When Au substituting for Ti in MoSi2-type Ti2Pd (space group I4/mmm) (1 in 18) is calculated with GGA-PBEsol, the N(E) within ~0.4 eV of E_F is 0.919 states/eV per atom. We ran HSE06 hybrid DFT on a neutral P-on-Al antisite (site 3 of 6) in Al3P2As (space group Pm) (48-atom cell) and found that its calculated maximum gap around the Fermi energy is 0.972 eV and its calculated electronic gap between occupied and empty levels is 0.548 eV. We ran PBEsol+DMFT on V6IrGa (space group Pm-3) and found that its long-time d-shell moment in the paramagnet (maximum over sites) is 0.227 Bohr magnetons and its largest instantaneous d-shell moment m_inst is 1.879 Bohr magnetons. When the (100) surface plane of CsAsF₄ (space group #5) (film thickness 11.4 Å) is calculated with r2SCAN meta-GGA, the E_surf is 0.10 J/m².